When NiTi(PO4)2 (space group C2/m) (element: Li) is calculated with r2SCAN+U, the mean lithium binding energy at interstitial sites is 2.76 eV, the average Li intercalation voltage is 2.76 V, the volume increase of the Li-filled structure relative to the unfilled host is 3.8 % and the decomposition energy after filling with lithium (negative if stable) is 45 meV atom⁻¹. When calcite-type ferric borate (element: Li) is calculated with r2SCAN+U, the mean lithium binding energy at interstitial sites is 2.47 eV, the average Li intercalation voltage is 2.47 V, the volume increase of the Li-filled structure relative to the unfilled host is 29.7 % and the decomposition energy after filling with lithium (negative if stable) is -1 meV atom⁻¹. We ran r²SCAN on BiRuS (space group P21/c) (element: Li) and found that its mean lithium binding energy at interstitial sites is 0.53 eV, its average Li intercalation voltage is 0.53 V, its volume increase of the Li-filled structure relative to the unfilled host is 22.0 %, its number of Li atoms inserted per formula unit is 1 and its decomposition energy after filling with lithium (negative if stable) is 299 meV atom⁻¹. When the titanium vanadium molybdenum oxide TiV2MoO10 (space group P2_1) (element: Li) is calculated with r2SCAN+U, the mean lithium binding energy at interstitial sites is 3.03 eV, the average Li intercalation voltage is 3.03 V, the volume increase of the Li-filled structure relative to the unfilled host is -3.2 %, the number of Li atoms inserted per formula unit is 1 and the decomposition energy after filling with lithium (negative if stable) is 35 meV atom⁻¹.